When ordered InTe0.5Se0.5 (R3m, #160) is calculated with LDA, the B0 is 28 GPa.